Calculated properties

At the PW91 level, a (010) slab of ordered MgS₀.₅Te₀.₅ (Cm, no. 8) (4.3 Å film) shows an IP of 6.16 eV. According to PBE, Zr2Rh2BiSb (R3m) has an average electron effective mass of 1.68 m₀. According to PBE, a nanosheet of Ga₆Te₃SeS₂ (remark: doubtful: the cell and its end members may not have kept one structure) has an enthalpy of mixing from the two-dimensional end members Ga₂TeSe and Ga₂TeS of the same structure type of -1.688 meV atom⁻¹. At the r2SCAN level, a (112̄0) slab of 2H delafossite silver cobaltite (7.1 Å film) shows an IP of 4.74 eV.